Mg2In4Bi3 (P-1) by r2SCAN+rVV10 => V<sub>zz</sub>(Mg) -0.51 ×10²¹ V/m², EFG asymmetry parameter η at the Mg site 0.25, absolute value of the nuclear quadrupole coupling constant of magnesium 2.47 MHz, highest pure quadrupole resonance frequency of magnesium 0.733 MHz
AgMg<sub>4</sub> (I4/mmm, tetragonal) by r2SCAN meta-GGA => V<sub>zz</sub>(Ag) 1.23 ×10²¹ V/m², EFG asymmetry parameter η at the Ag site 0.01
InCaF<sub>3</sub> (R3m, rhombohedral) by r2SCAN meta-GGA => V<sub>zz</sub>(Ca) 1.66 ×10²¹ V/m², EFG asymmetry parameter η at the Ca site 0.00, absolute value of the nuclear quadrupole coupling constant of calcium 1.64 MHz, highest pure quadrupole resonance frequency of calcium 0.351 MHz, V<sub>zz</sub>(In) -13.6 ×10²¹ V/m², EFG asymmetry parameter η at the In site 0.00
Ga<sub>2</sub>Au<sub>5</sub>Sr (Immm, orthorhombic) by r2SCAN meta-GGA => V<sub>zz</sub>(Sr) 3.57 ×10²¹ V/m², EFG asymmetry parameter η at the Sr site 0.82, absolute value of the nuclear quadrupole coupling constant of strontium 26.3 MHz, highest pure quadrupole resonance frequency of strontium 4.14 MHz, V<sub>zz</sub>(Ga) 8.50 ×10²¹ V/m², EFG asymmetry parameter η at the Ga site 0.39
Tl<sub>2</sub>SeBr<sub>2</sub>Cl<sub>4</sub> (I4/m, tetragonal) by r2SCAN+rVV10 => V<sub>zz</sub>(Tl) 2.24 ×10²¹ V/m², EFG asymmetry parameter η at the Tl site 0.00, V<sub>zz</sub>(Se) -7.22 ×10²¹ V/m², EFG asymmetry parameter η at the Se site 0.00, V<sub>zz</sub>(Br) 42.5 ×10²¹ V/m², EFG asymmetry parameter η at the Br site 0.00
AlMgAg<sub>2</sub>Se<sub>4</sub> (I-4, tetragonal) by r2SCAN+rVV10 => V<sub>zz</sub>(Mg) -0.16 ×10²¹ V/m², EFG asymmetry parameter η at the Mg site 0.00, absolute value of the nuclear quadrupole coupling constant of magnesium 0.762 MHz, highest pure quadrupole resonance frequency of magnesium 0.229 MHz, V<sub>zz</sub>(Al) 0.19 ×10²¹ V/m², EFG asymmetry parameter η at the Al site 0.00
AlFe<sub>4</sub>W (F-43m, cubic) by r2SCAN meta-GGA => V<sub>zz</sub>(W) 0.00 ×10²¹ V/m², V<sub>zz</sub>(Fe) -8.63 ×10²¹ V/m², EFG asymmetry parameter η at the Fe site 0.00, V<sub>zz</sub>(Al) 0.00 ×10²¹ V/m²
Na<sub>4</sub>MgS<sub>6</sub>C<sub>6</sub>N<sub>6</sub> (P-31c, trigonal) by r2SCAN meta-GGA => V<sub>zz</sub>(Mg) -0.172 ×10²¹ V/m², EFG asymmetry parameter η at the Mg site 0.00, absolute value of the nuclear quadrupole coupling constant of magnesium 0.830 MHz, highest pure quadrupole resonance frequency of magnesium 0.249 MHz, V<sub>zz</sub>(C) -3.49 ×10²¹ V/m², EFG asymmetry parameter η at the C site 0.15
RhYSi<sub>3</sub> (I4mm, tetragonal) by r2SCAN meta-GGA => V<sub>zz</sub>(Y) 2.20 ×10²¹ V/m², EFG asymmetry parameter η at the Y site 0.00, V<sub>zz</sub>(Rh) -3.28 ×10²¹ V/m², EFG asymmetry parameter η at the Rh site 0.00
KCeSe2 (R-3m) by r2SCAN+rVV10 => V<sub>zz</sub>(K) -1.00 ×10²¹ V/m², EFG asymmetry parameter η at the K site 0.00, absolute value of the nuclear quadrupole coupling constant of potassium 1.46 MHz, highest pure quadrupole resonance frequency of potassium 0.731 MHz, V<sub>zz</sub>(Se) 0.50 ×10²¹ V/m², EFG asymmetry parameter η at the Se site 0.00
CuClF<sub>10</sub> (P2<sub>1</sub>/c, monoclinic) by r2SCAN+rVV10 => V<sub>zz</sub>(Cu) -19.5 ×10²¹ V/m², EFG asymmetry parameter η at the Cu site 0.01, absolute value of the nuclear quadrupole coupling constant of copper 104 MHz, highest pure quadrupole resonance frequency of copper 52.0 MHz, V<sub>zz</sub>(Cl) -1.20 ×10²¹ V/m², EFG asymmetry parameter η at the Cl site 0.26
ilmenite-type MgGeO<sub>3</sub> by r2SCAN meta-GGA => V<sub>zz</sub>(Mg) 0.47 ×10²¹ V/m², EFG asymmetry parameter η at the Mg site 0.00, absolute value of the nuclear quadrupole coupling constant of magnesium 2.28 MHz, highest pure quadrupole resonance frequency of magnesium 0.685 MHz, V<sub>zz</sub>(Ge) 1.81 ×10²¹ V/m², EFG asymmetry parameter η at the Ge site 0.00
Ga<sub>2</sub>Ca<sub>3</sub>Si<sub>2</sub> (Immm, orthorhombic) by r2SCAN meta-GGA => V<sub>zz</sub>(Ga) 3.36 ×10²¹ V/m², EFG asymmetry parameter η at the Ga site 0.68, absolute value of the nuclear quadrupole coupling constant of gallium 13.9 MHz, highest pure quadrupole resonance frequency of gallium 7.48 MHz, V<sub>zz</sub>(Si) -1.09 ×10²¹ V/m², EFG asymmetry parameter η at the Si site 0.85
AgVP2Se6 (P1) by r2SCAN+rVV10 => V<sub>zz</sub>(Ag) -2.49 ×10²¹ V/m², EFG asymmetry parameter η at the Ag site 0.49, V<sub>zz</sub>(V) -7.23 ×10²¹ V/m², EFG asymmetry parameter η at the V site 0.64, absolute value of the nuclear quadrupole coupling constant of vanadium 9.09 MHz, highest pure quadrupole resonance frequency of vanadium 1.86 MHz
Sc2IrSi (P21/m) by r2SCAN meta-GGA => V<sub>zz</sub>(Si) 3.14 ×10²¹ V/m², EFG asymmetry parameter η at the Si site 0.13
Sn<sub>2</sub>Rh<sub>2</sub>Ca (I4/mmm, tetragonal) by r2SCAN meta-GGA => V<sub>zz</sub>(Sn) 6.84 ×10²¹ V/m², EFG asymmetry parameter η at the Sn site 0.00